Computed values

compound  case  theory  remark  transition-state energy relative to the adsorbed reactant [eV]
reaction Rh(EtCp)(cod)* → Rh(EtCp)* + cod* on Rh(111) precovered with 7.6 O per nm²  1.57 nm² cell, cod: 1,5-cyclooctadiene  rev-vdW-DF2  this method missed its lab check on clean surfaces' barriers; includes a transfer of charge that depends on the cell, and is probably overstated; the layer has a lower arrangement that the search missed; the search may have missed a lower arrangement of the layer; the path may rise further; only an estimate, as no saddle converged  1.36